First-principles data

TaNb3O10 [Pm]; PBEsol; mean Ta–neighbor distance (6 nearest neighbors) 1.995 Å; mean Nb–neighbor distance (6 nearest neighbors) 2.000 Å
monoclinic ordered Ta₀.₅Nb₀.₅C [C2/m, No. 12]; PBEsol; mean Ta–neighbor distance (6 nearest neighbors) 2.215 Å
orthorhombic RuTaTi₂O₈ [Immm, No. 71]; PBEsol; mean Ta–neighbor distance (6 nearest neighbors) 1.993 Å
monoclinic Mo₂Ta₂S₅Se₃ [Pm, No. 6]; PBE+D3(BJ); mean Ta–neighbor distance (6 nearest neighbors) 2.498 Å
Ta2NbVO8 [C222]; PBEsol; mean Ta–neighbor distance (6 nearest neighbors) 1.997 Å
triclinic V₂TaNbSe₈ [P1̄, No. 2]; r2SCAN; mean Ta–neighbor distance (6 nearest neighbors) 2.552 Å
orthorhombic NbTaAl₂O₈ [Cmmm, No. 65]; r2SCAN; mean Ta–neighbor distance (6 nearest neighbors) 1.981 Å
monoclinic Ta₂YLaO₈ [P2, No. 3]; PBE; mean Ta–neighbor distance (6 nearest neighbors) 2.037 Å